Computed values

With r2SCAN on r2SCAN+rVV10 geometries, we obtain for a surface Ga atom (bonded to 3 O, and to O of the adsorbate; level with the adsorbate-free surface's top heavy atom) beside the adsorbed product of the step H2O → OH* + H* (H2O dissociates at a bond to H) on adsorbate-free β-Ga2O3(010) (coverage 0.73 per nm²) (remark: the surface is metastable, as it has a lower form; the product may have lower forms) a Bader charge on Ga in the ground state of 1.88 e and a Bader charge on Ga in the core-hole state, including the charge of the hole of 2.27 e.